| formula | space group | case | functional | remark | principal ¹¹⁵In hyperfine value (smallest in size) [MHz] | principal ¹¹⁵In hyperfine value (middle in size) [MHz] | principal ¹¹⁵In hyperfine value (largest in size) [MHz] |
|---|---|---|---|---|---|---|---|
| bixbyite In2O3 | Ia-3 | S on O's site, charge +1, spin 1/2, about C1 symmetry, nucleus: In with 5 O at 2.08 to 2.34 Å and 1 S at 2.36 Å, 2.36 Å from the atom with the most spin | HSE06 | this charge is never the stable one; the isotropic part lacks core polarization | -30.0 | -39.6 | -46.0 |
| InGaZnO4 | P2/m | zinc–zinc defect pair (ZnGa–ZnGa), Ga and Zn ordered in rows, charge -1, spin 1/2, about Cs symmetry, nucleus: In with 6 O at 2.16 to 2.21 Å, 3.28 Å from the atom with the most spin | HSE06 | the isotropic part lacks core polarization | -13.1 | -13.1 | -13.3 |
| zinc-blende InP | - | oxygen at the phosphorus position (OP), charge 0, spin 1/2, about Td symmetry, nucleus: In with 1 O at 2.31 Å and 3 P at 2.58 to 2.59 Å, 2.31 Å from the atom with the most spin, mean of 4 alike | HSE06 | the isotropic part lacks core polarization | 808 | 808 | 887 |